Computed values

r2SCAN run on CsCrS2 (R-3m) finished: maximum local spin moment = 2.884 μB
PBEsol run on potassium fluoride (Fm-3m), neutral missing fluorine atom, 32-atom cell finished: avg. 1NN radial relaxation around the defect (+ outward, − inward) = 0.081 angstrom, largest atomic shift in the host crystal = 0.081 angstrom
optB86b-vdW run on K2Ag8Te3Se3 (Pmm2), lanthanum at the potassium position (19-fold site), 1 in 4 (remark: doubtful: it includes the strain energy of another functional's geometry) finished: energy of substitution = -2.01 eV
PET-OMat-S (machine-learned potential) run on (001)-oriented ZrGeSi surface (C2/c), 4.5 Å film finished: γ_surf = 1.33 J m⁻²
HSE06 run on (11-20)-oriented PbSnTe2 surface (R-3m), 9.0 Å film finished: computed minimum direct energy gap = 1.089 eV
PBE run on delafossite PdCoO2 (R-3m), Al substituting for Co, 1 in 7 finished: cell parameter a = 2.861 angstrom, lattice parameter c = 17.87 angstrom, ⟨dNN⟩ (dopant site, 6-fold coordination) = 1.902 angstrom, relative change in mean atomic volume = 0.108 %
PBEsol run on Sn2Si3C2Ge3 (R3m) finished: volume per atom = 19.0 Å³/atom
r2SCAN run on GeSb2STe3 (R3m), neutral missing germanium atom, 28-atom cell finished: computed maximum gap around the Fermi energy = 0.235 eV, computed HOMO-LUMO energy gap ΔEHL = 0.000 eV
r2SCAN+rVV10 run on ordered Sn0.5Ge0.5O (P4/nmm), neutral missing oxygen atom (next to 4 Ge), 32-atom cell, from the pure elements finished: E_f = 4.34 eV
MACE-MPA-0 (machine-learned potential) run on Hf3WAl2C2 (P3m1), neutral tungsten interstitial, 32-atom cell, from the pure elements finished: E_f = 1.66 eV
PBE run on HfSiTe (P4/nmm), (100) surface, 5.5 Å film (remark: doubtful) finished: DOS within ~0.2 eV of EF = 0.481 states/eV per atom
LAK run on (11-20)-oriented MgBe2As2 surface (P-3m1), 15.1 Å film finished: ionisation energy = 4.57 eV